Computed values

fluorinated anatase TiO2(101) at 10.3 F/nm², top Ti atom (originally bonded to 4 O and 2 F) carrying 2 Me2amd (the surface has 2 F fewer; Me2amd = N,N'-dimethylacetamidinate), simulation cell with a 1.16 nm² cross-section parallel to the surface by r²SCAN+rVV10 (remark: a state may be metastable) => Bader charge of the Ti atom 2.30 e, total Bader charge of the ligands -0.55 e, outward displacement of the Ti atom 0.75 Å, length of the Ti atom's shortest bond to the surface 1.96 Å, number of the Ti atom's remaining bonds to the surface 4